{"formula": "bare W(110) surface", "case": "reaction BuCN → C5H8N* + H* (by C-H scission; BuCN = pentanenitrile), 1.13 nm² surface unit cell", "xc": "r²SCAN+rVV10", "Bader charge of the reacting W atom at the transition state [e]": 0.29, "Bader charge of the reacting C atom at the transition state [e]": -0.20, "Bader charge of the reacting H atom at the transition state [e]": -0.22}